Task: estimate the SCAN result for MgZnO2 (space group P4/mmm) (remark: doubtful: it includes the strain energy of another functional's geometry).
Answer: enthalpy of mixing ΔH_mix from the Fm-3m end members MgO and ZnO -5.700 meV/atom